Calculations on Ti₅LaSr₄O₁₅ (C2/m) with r2SCAN+U yield a mean Sr Bader volume of 15.7 Å^3, a mean La Bader volume of 17.6 Å^3, a mean Ti Bader volume of 6.7 Å^3 and a mean O Bader volume of 12.5 Å^3.

With r2SCAN shifted to the HSE06 gap, we obtain for Ru₂Ba₅O₉Cl₂ (P6₃/mmc) a long-wavelength refractive index of 1.98, a high-frequency dielectric constant of 3.91, a refractive index n (λ = 589 nm) of 2.06, a long-wavelength Δn of 0.014, an optical anisotropy Δn (589 nm) of 0.020 and a V-number of 11.

With r²SCAN, we obtain for BiInAu₃ (P2₁/m) a mean Au Bader volume of 22.6 Å^3, a mean In Bader volume of 18.9 Å^3 and a mean Bi Bader volume of 24.1 Å^3.

With r²SCAN, we obtain for Sn₂GaMg₃ (Cmmm) a V/N of 21.9 Å3/atom.